Simulation summary

Within HISS, ordered Ba2Sn0.5Si0.5Te4 (Pm) is found to have a calculated band gap of 1.65 eV.